Simulation summary

According to HSE06, HgAl₂S₄ (Fd-3m) has a net spin moment of 0.00 μ_B/atom.

According to r2SCAN, Ga3AlN4 (I-42m) has a net spin moment of 0.00 μ_B/atom.

At the r2SCAN level, MgNi₃B₂ (Cccm) shows a shear modulus of elasticity of 110 GPa and a modulus of elasticity of 280 GPa.

At the r2SCAN level, Sc₄BeB₆ (Cmmm) shows a formation energy per atom of -0.70 eV per atom.